First-principles data

peracetic acid (PAA) oxidation of the Si–Si bond of the Si model cluster Si(SiH3)(OH)2–SiH3 in aqueous solution, 3 extra explicit H2O, [etchant] = 1 M, multistep oxidation, not the lowest path found
functional: DLPNO-CCSD(T)/CBS//B3LYP-D4 plus ωB97M-V/SMD solvation
remark: this method missed its lab check; rough, as a constrained structure stands in for a saddle
ΔG‡ at 25 °C (maximum rise in G from the reactants or any prior minimum): 92.9 kJ/mol

gaseous YCl2I, name: dichloroiodoyttrium
functional: ωB97X-D3(BJ)
harmonic wave number ν̃ of vibration 1 of 6 in order of increasing energy: 41 1/cm
harmonic wave number ν̃ of vibration 2 of 6 in order of increasing energy: 59 1/cm
harmonic wave number ν̃ of vibration 3 of 6 in order of increasing energy: 73 1/cm
harmonic wave number ν̃ of vibration 4 of 6 in order of increasing energy: 225 1/cm
harmonic wave number ν̃ of vibration 5 of 6 in order of increasing energy: 370 1/cm
harmonic wave number ν̃ of vibration 6 of 6 in order of increasing energy: 397 1/cm

substitutional Cl at the O site in amorphous InGaZnO4, site average, EF at the conduction-band edge, referenced to ½Cl2 and ½O2
functional: r2SCAN meta-GGA
remark: a learned potential made the glass; not checked against measurements; some of its traps are shallow in r2SCAN, and may ionise in a larger cell
formation energy of the defect in the -1 charge state: 3.23 eV

oxygen atom transfer from adsorbed MoO((CH3)3CN) to the Mo(321) surface leaving adsorbed Mo((CH3)3CN)
functional: harmonic transition-state theory on r2SCAN+rVV10//rev-vdW-DF2
remark: the same calculation in rev-vdW-DF2 missed its lab check on barriers
log10 kf(200 °C) in s⁻¹: 2.8
log10 kf(300 °C) in s⁻¹: 4.6
log10 kf(400 °C) in s⁻¹: 5.9
log10 of the backward rate constant in site⁻¹ s⁻¹ at 300 °C and unit coverages: 5.5

B* on Ru(0001)
functional: optB88-vdW//rev-vdW-DF2
remark: the same calculation in rev-vdW-DF2 missed its lab check
energy of formation from BH3(g) and H2(g): -1.05 eV

4-atom Al cluster on CH3-terminated Si(111), with one CH3 per top-layer Si atom, no chemical reaction with the support
functional: DFT (PBEsol)
remark: the same calculation in r2SCAN+rVV10 missed its lab check
energy of the heaped or upright form less the flat-lying form: -0.13 eV

amorphous Al2O3 with 7.2 OH per nm², reaction OH* + HCOOH → O2CH* + H2O, 1.11 nm² cell
functional: optB88-vdW//r2SCAN+rVV10
remark: r2SCAN+rVV10 missed its lab check on barriers; one patch of a glass that a learned potential made; the slab has a lower form
ETS − E(separated reactants): -1.09 eV
largest step barrier relative to a minimum on the path: 0.27 eV

a single Ni adatom on monolayer MoS2, unreacted with the surface
functional: rev-vdW-DF2
remark: the same calculation in r2SCAN+rVV10 missed its lab check; the program warned about an electronic state
single-atom adsorption strength relative to the gas-phase atom (higher = more strongly bound): 3.42 eV

Sc4Ru7Ge6 (space group Im-3m), r2SCAN structure
functional: LAK + Boltzmann transport with a constant relaxation time
remark: the same calculation in r2SCAN missed its lab check on Hall coefficients for a constant mean free path; the mean Hall coefficient's sign depends on the scattering that is assumed
weak-field ordinary Hall coefficient at 295 K: -7.40 ×10⁻¹⁰ m³/C

surface-hydroxylated m-HfO2(-111) (2.3 OH_t and 2.3 OH_br per nm²), C atom (in C2H5S; bonded to 2 H, C and S) of the adsorbed product of the step OH* + EtSH → SEt* + H2O, areal coverage of 0.76 per square nanometer
functional: r2SCAN ΔSCF on r2SCAN+rVV10 geometries
remark: not checked against measurements; the product may have lower forms
core-level C 1s binding-energy shift (relative to C bonded to 2 H, C and S in gaseous EtSH): -1.83 eV
initial-state part of the C 1s shift (relative to C bonded to 2 H, C and S in gaseous EtSH): -0.27 eV
final-state (screening) part of the C 1s shift (relative to C bonded to 2 H, C and S in gaseous EtSH): -1.56 eV

Pt (platinum) (space group Fm-3m, no. 225), free-standing (111) slab, 0.68 nm thick,, 3 ML, T = 300 K, I ∥ [10-1]
functional: r2SCAN on rescaled PBEsol geometries
remark: not checked against measurements
width-normalised ballistic conductance for a chemical potential shift of -0.2 eV: 17.9 G₀/nm
width-normalised ballistic conductance for a chemical potential shift of -0.1 eV: 18.0 G₀/nm
width-normalised ballistic conductance for a chemical potential shift of +0.1 eV: 14.7 G₀/nm
width-normalised ballistic conductance for a chemical potential shift of +0.2 eV: 14.7 G₀/nm

Mg/Ge co-substituted wurtzite AlN with cation-site fractions of 25% Mg and 25% Ge, stress-free, Al24Mg12Ge12N48 SQS supercell, one configuration
functional: HSE06 hybrid DFT
longitudinal wave velocity along the c axis at constant electric displacement: 9.44 km/s

(100)-oriented Si0.5Ge0.5 with a 2×1 surface whose dimer atoms each carry one H, etch step (*GeH)(*Si)2SiF + HF(g) → (*GeH)(*Si)SiF2 + *SiH (HF breaking the Si-Si back bond), scission of the 2.36 Å bond at the Si center initially coordinated by one F (1.62 Å), two Si (2.35, 2.36 Å) and one Ge (2.46 Å), 1.22 nm² cell
functional: HSE06-D3(BJ)//r2SCAN+rVV10
remark: not checked against measurements; one random arrangement of the alloy
energy of adsorption before reaction (negative = favourable): -0.34 eV
reaction energy ΔEr (product relative to isolated reactants): -0.75 eV

gaseous AlMe2(SH), name: dimethyl(sulfanyl)aluminium
functional: ωB97X-D3(BJ)
r(Al-C) (center to ligand): 1.950 Å
Al-S internuclear distance: 2.188 Å
C-Al-C bond angle: 125 degrees
smallest C–Al–S valence angle: 117 degrees
widest angle at aluminum between Al–C and Al–S bonds: 119 degrees

amorphous Ta2O5 (4.7 OH per nm²) that has undergone O-H* + MoF6 → O-MoF5* + HF, reaction MoF5* + H2 → MoHF4* + HF, cell footprint 1.27 nm²
functional: HSE06-D3(BJ)//r2SCAN+rVV10
remark: not checked against measurements; one patch of a glass that a learned potential made; the gaseous product is hardly bound there; the precursor's own reaction is doubtful; the slab has a lower form
reaction energy with the products still adsorbed, referenced to the separated reactants: 0.92 eV

initially bare β-Si3N4(10-10), after adsorbing 2.3 HF per nm², 1.32 nm² cell
functional: HSE06//r2SCAN+rVV10
remark: a rebuilt layer, which a real surface needn't reach
vacuum level offset between the modified and unmodified surfaces (modified minus unmodified), referenced to the bulk-like region of the slab: -0.28 eV